DFT results

Compound & Space group & System & Theory & Remark & Result \\
\hline
anatase TiO2 with 1 Zr for Ti in 16 formula units & - & stress-free, space group P-4m2, the ideal anatase cell's axes a ≤ b & DFT-LDA & not checked against measurements & lattice constant a 3.756 Å; lattice constant b 3.756 Å; lattice constant c 9.548 Å; volume per formula unit 33.67 Å³ \\
Ge & - & Mg$_{\mathrm{Ge}}$ defect, minimum-energy configuration at every charge state & r2SCAN meta-GGA & - & isotropic principal value of the elastic dipole (positive if it expands the crystal) (charge -2, Fermi level at the valence band top) 5.4 eV \\
carbon-depositing step CCC* → C2* + C* on silicon-terminated TaSi$_{2}$(10$\bar{1}$2) & - & - & optB88-vdW//rev-vdW-DF2 & the same calculation in rev-vdW-DF2 missed its lab check; the surface itself rearranges & activation barrier from the adsorbed reactant 1.87 eV \\
a-InGaZnO$_{4}$ at a low density of 5.53 g/cm³ & - & O atom (neighbours In at 2.11 Å (which has 6 O), In at 2.16 Å (6 O), In at 2.17 Å (6 O), In at 2.21 Å (6 O)), quenched sample no. 6, free of defects & LAK ΔSCF on r²SCAN geometries & not checked against measurements; a learned potential made the glass & core-level O 1s binding-energy shift (relative to its element's mean in the defect-free film) -0.13 eV \\
fluorinated α-Al$_{2}$O$_{3}$(0001) with a bridging F coverage of 15.3 per nm², in which 4.4 O per nm² have been replaced by 2 F each & - & cell area 1.37 nm² & HSE06//r²SCAN+rVV10 & a rebuilt layer, which a real surface needn't reach & shift of the vacuum level from the unmodified surface (against the potential deep in the slab) 0.92 eV \\
SiBr2 adsorbed on Si-terminated Mo5Si3(110) & - & - & rev-vdW-DF2 & - & shortest bond from adsorbate Si to surface Mo 2.50 Å; Br-Si bond length within the adsorbate 2.27 Å \\
amorphous SiO$_{2}$/amorphous InGaZnO$_{4}$ heterostructure & - & O atom (bonded to 1 Zn at 1.95 Å and 2 In at 2.01 to 2.08 Å; 5.7 Å into the amorphous InGaZnO4 from the interface) in a stack & PBEsol ΔSCF on HSE06 geometries & atoms' shifts narrowly missed their lab check; one small model of the interface & core-level O 1s binding-energy shift (relative to the mean line inside the amorphous InGaZnO4) -0.34 eV; initial-state part of the O 1s shift (relative to the mean line inside the amorphous InGaZnO4) -0.34 eV; final-state (screening) part of the O 1s shift (relative to the mean line inside the amorphous InGaZnO4) 0.00 eV \\
dimerized Si$_{0.5}$Ge$_{0.5}$(100)-(2×1) with all dimer atoms singly capped by hydrogen & - & etch step (*Ge)SiH3 → *GeH + SiH2(g) (SiH2 leaving; once the site has reacted with 2 H2), Si center with initial d(Si–H) = 1.48, 1.48, 1.49 Å and d(Si–Ge) = 2.39 Å, breaking both the 1.48 and 2.39 Å bonds, cell area 1.22 nm² & r²SCAN+rVV10 & may include the relief of strain in an etched pit; one random arrangement of the alloy & zero-point correction to the reaction energy (to the separated products) -0.17 eV \\
amorphous InGaZnO_x (In/Ga/Zn molar ratio 1/3/2) & - & In atom (bonded to 5 O; 3.80 Å from the defect) at an O vacancy holding one H (charge +1; as H on metal; the missing O was bonded to 2 In, 1 Ga and 1 Zn; nearest metals Ga at 1.7 Å, In at 2.1 Å, In at 2.6 Å, Zn at 2.6 Å and Ga at 3.7 Å) & LAK on r²SCAN geometries & such values missed their lab check, which had only other elements; a learned potential made the glass; the sign means little, as η is near 1 & quadrupole coupling C_Q of ¹¹⁵In -256 MHz \\
YAG (Y3Al5O12) & Ia-3d & La on Al's site, on the 16a site with 6 O neighbours at a mean 1.92 Å & HSE06 hybrid DFT & less sure for a partly filled d or f shell; a charge may not be stable; the host's gap may be too narrow & transition level above valence band (+1/0) 0.40 eV; transition level below conduction band (+1/0) 5.90 eV \\
Langmuir–Hinshelwood step cyclo[C(C(C)(CH$_{3}$))CHCHC(CH$_{2}$)CHCH](a) + O(a) → cyclo[C(C(C)(CH$_{3}$))CHCHC(CH)CHCH](a) + OH(a) over Ru(10$\bar{1}$1) & - & - & harmonic transition-state theory on rev-vdW-DF2 & this method missed its lab check on barriers & log10 of the forward rate constant in s⁻¹ (200 °C, per site at unit coverages) 0.0; log10 of the forward rate constant in s⁻¹ (300 °C, per site at unit coverages) 2.2; log10 of the forward rate constant in s⁻¹ (400 °C, per site at unit coverages) 3.8; log10 of the backward rate constant in s⁻¹ (300 °C, per site at unit coverages) 6.7 \\
the gas-phase protolysis Si(CH3)3(N(CH3)2) + HI → SiI(CH3)3 + HN(CH3)2 & - & - & transition-state theory with Eckart tunneling on ωB97M-V//ωB97X-D3(BJ) & this method missed its lab check on rates; overstated, as the saddle lies below the reactants & log10 of the reaction probability per collision (100 °C, high-pressure limit) -7.3; log10 of the reaction probability per collision (200 °C, high-pressure limit) -6.8; log10 of the reaction probability per collision (300 °C, high-pressure limit) -6.5; log10 of the reaction probability per collision (400 °C, high-pressure limit) -6.3 \\
gas-phase dissociative electron attachment e⁻ + ZnEt(vinyl) → ZnEt⁻ + C2H3 & - & - & PBE0-D3(BJ)//ωB97X-D3(BJ) & not checked against measurements & thermochemical threshold energy at 0 K 2.56 eV \\
the gas-phase reaction ReBr(CO)5 → ReBr(CO)4 + CO & - & - & PBE0-D3(BJ) & not checked against measurements & bond dissociation enthalpy at 298 K 134.8 kJ/mol; reaction entropy at 298 K and 1 bar 160 J/(mol K) \\
reaction Al(C2H5)(Cp)* → Al(C2H5)* + (Cp)* on Al/Ir-terminated IrAl(110) & - & - & RPBE//rev-vdW-DF2 & this method puts whole depositions too far uphill & reaction energy (each species adsorbed separately) -0.07 eV \\
slab model of the orthorhombic Pca21 Hf$_{0.5}$Zr$_{0.5}$O$_{2}$ (001) surface (free-standing, 6 cation layers) & - & polar c axis, alternating Hf and Zr planes, 1 HCl adsorbed on each surface per 26 Å² cell, surfaces labeled by the as-cut polarization & HSE06 on r²SCAN+rVV10 geometries & not checked against measurements; the film left that phase as it relaxed, and what it became depends on the search & excess energy per surface area (mean of both faces, relative to the crystal and free HCl at 0 K) 0.589 J/m²; energy relative to the bulk monoclinic (P21/c) phase and free HCl at 0 K 229.3 meV per cation \\